Calculated properties

HISS gives F on O's site in monoclinic HfO2 (P21/c) (on the O site with 3 Hf neighbours at a mean 2.08 Å, net spin 0 μB at charge +1 and 1 μB at charge 0) (remark: from an extrapolated curve; such barriers missed their lab check, and real ones can be far lower) a classical activation energy for electron capture at charge +1, from the CC diagram of 0.12 eV and a Marcus electron-capture barrier, q = +1 of 0.14 eV.